DFT results

Task: estimate the GAM result for Ba₃MgFe₂O₉ (space group P3̄m1, #164).
Answer: calculated energy gap between occupied and unoccupied states 0.193 eV

Q: What does HSE06 give for S-site Se in CaPd₃S₄ (space group Pm3̄n, #223) (1 out of 16)?
A: The calculated energy gap between occupied and unoccupied states is 0.083 eV.